gaseous iPrOH⁺ (doublet, cation of: isopropanol) was studied in ωB97X-D3(BJ), where its Hirshfeld spin population on the CH group equals 0.22 and its Hirshfeld spin population on the OH group equals 0.33.

gaseous acnac (name: the neutral radical of the 4-methylamino-3-penten-2-onato ligand) was studied in ωB97X-D3(BJ), where its Hirshfeld spin population on the CH group equals 0.49 and its Hirshfeld spin population on the O atom equals 0.17.

Within ωB97X-D3(BJ), gaseous CH2FCHF (name: 1,2-difluoroethyl radical) is found to have a Hirshfeld spin population on the CH group of 0.72 and a Hirshfeld spin population on the CH2 group of 0.09.

gaseous NHiPr (name: isopropylaminyl radical) was studied in ωB97X-D3(BJ), where its Hirshfeld spin population on the CH group equals 0.09 and its Hirshfeld spin population on the NH group equals 0.85.

gaseous CH2FCH=CH2⁺ (doublet, cation of: 3-fluoropropene) was studied in ωB97X-D3(BJ), where its Hirshfeld spin population on the CH group equals 0.34 and its Hirshfeld spin population on the F atom equals 0.01.

gaseous 1-C4H8⁺ (doublet, cation of: 1-butene) was studied in ωB97X-D3(BJ), where its Hirshfeld spin population on the CH group equals 0.30 and its Hirshfeld spin population on the CH3 group equals 0.01.